compound & case & functional & net spin moment of the cell [μB] & largest spin moment on one atom [μB] \\
\hline
AsP3 & Se-on-As substitution in a sheet, 1/12 substitution & TASK & 1 & 0.348 \\